First-principles data

Crystal  Space group  Functional  Shear modulus [GPa]  Young's modulus [GPa]
Cr2P  P21/m  r2SCAN  84  168